Computed values

the reaction TiCpCl3* → TiCpCl2* + Cl* on Si-terminated C54-TiSi2(111) by harmonic transition-state theory on r2SCAN+rVV10//rev-vdW-DF2 (remark: the same calculation in rev-vdW-DF2 missed its lab check on barriers) → log10 k_fwd (s⁻¹) at 200 °C 7.4, log10 k_fwd (s⁻¹) at 300 °C 8.2, log10 k_fwd (s⁻¹) at 400 °C 8.7, log10 of the reverse rate constant in s⁻¹ at 300 °C, per site at unit coverages 6.1, log10 of the reactive sticking coefficient at 300 °C -4.1
O⁻ + RuO2F⁺ ion-pair channel of gas-phase RuO3F under electron impact by CCSD(T)//ωB97X-D3(BJ) (remark: not checked against measurements; some of this molecule's thresholds have a large triples correction; a ground state's spin is unsure; spin-contaminated) → thermodynamic energy threshold E_thr at 0 K 12.86 eV
ZnO (wurtzite), Mg content 16.7% of cation sites, cell and ions relaxed to zero stress, single Zn40Mg8O48 SQS cell by r2SCAN+rVV10 → crystal density 5.285 g/cm³, effective polar phonon frequency for E ⊥ c 423 cm⁻¹, effective IR-active phonon frequency for E ∥ c 395 cm⁻¹
amorphous Si3N4 with 4.3 NH2 and 4.3 NH per nm², (2,4-dimethylpentadienyl)(ethylcyclopentadienyl)ruthenium adsorbed on a full inhibitor layer of acetic acid (bound by AcOH + NH2* → C2H3O2* + NH3; 4.3 per nm²), less one molecule per cell,, 1.16 nm² cell by transition-state theory on r2SCAN+rVV10 (remark: not checked against measurements; one patch of a glass that a learned potential made; the slab has a lower form; with estimated vibrations) → Arrhenius desorption activation energy of the intact molecule at 250 °C 0.90 eV, log10 of the attempt frequency for molecular desorption in s⁻¹ at 250 °C 18.9, log10 of the rate coefficient for molecular desorption in s⁻¹ at 150 °C 8.2, log10 of the rate coefficient for molecular desorption in s⁻¹ at 250 °C 10.3, log10 of the rate coefficient for molecular desorption in s⁻¹ at 350 °C 11.6